Computed values

## Ta4N5 (space group I4/m), Pt migration by the interstitial mechanism
r2SCAN results
Bader charge of Pt (in the lowest state): -0.05 e
magnetic moment of Pt (in the lowest state): 0 μB
relaxation volume (in the lowest state): 10.8 Å³
shortest Pt-N distance (in the lowest state): 1.99 Å

## Ti3SiC2 (space group P63/mmc), Pt migration by the interstitial mechanism
r2SCAN results
Bader charge of Pt (at the transition state): -2.05 e
magnetic moment of Pt (at the transition state): 0 μB
relaxation volume (at the transition state): 14.7 Å³
shortest Pt-Si distance (at the transition state): 2.26 Å
shortest Pt-Ti distance (at the transition state): 2.48 Å

## niobium disilicide (NbSi2) (space group P6_222), vacancy-mediated platinum diffusion, replacing silicon, with a silicon-site vacancy as its partner
r2SCAN results
Bader charge of Pt (in the lowest state): -1.24 e
magnetic moment of Pt (in the lowest state): 0 μB
relaxation volume (in the lowest state): 1.4 Å³
shortest Pt-Si distance (in the lowest state): 2.53 Å
shortest Pt-Nb distance (in the lowest state): 2.61 Å

## IrAl (space group Pm-3m), vacancy-mediated platinum diffusion, replacing aluminum, with an aluminum-site vacancy as its partner
r2SCAN results
Bader charge of Pt (in the lowest state): -0.54 e
magnetic moment of Pt (in the lowest state): 0 μB
relaxation volume (in the lowest state): -2.5 Å³
shortest Pt-Ir distance (in the lowest state): 2.67 Å
shortest Pt-Al distance (in the lowest state): 2.92 Å

## an extra Pt atom in amorphous Ni55W45, relaxed from the largest voids, mean over sites
r2SCAN results
remark: a learned potential made the glass
Bader charge of Pt (at the easiest hop's saddle): -0.98 e
Bader volume of Pt (at the easiest hop's saddle): 17.9 Å³
magnetic moment of Pt (at the easiest hop's saddle): 0 μB
distance from Pt to its nearest atom (at the easiest hop's saddle): 2.38 Å

## ruthenium metal (Ru) (space group P6_3/mmc), Pt solute atom at an Ru lattice site, coherent TB on (10-11),
r2SCAN results
Bader charge of Pt (on the tighter site in the fault plane): -0.58 e
distance from Pt to its nearest atom (on the tighter site in the fault plane): 2.577 Å
Bader charge of Pt (far from the fault): -0.57 e
distance from Pt to its nearest atom (far from the fault): 2.673 Å
relaxation volume (far from the fault): 1.6 Å³

## Pt_i in amorphous Si3N4, charge +1 e, most stable site in each amorphous cell, cell-averaged
r2SCAN results
remark: a learned potential made the glass; the guest binds to a flaw of the glass in some cells
Bader charge of Pt: 0.08 e
net spin moment: 1 μB

## bare Si0.5Ge0.5(100) in the p(2×2) buckled-dimer reconstruction, Pt atom (in C8H13Pt; bonded to 3 C, and to Ge of the surface) of reacted Pt(MeCp)Me3 (split into C8H13Pt (on Ge and Si) and CH3 (on Si)), 0.82 nm⁻² coverage
r²SCAN on r²SCAN+rVV10 geometries results
remark: one random arrangement of the alloy; other products may be lower
Bader charge of Pt (ground state): 0.13 e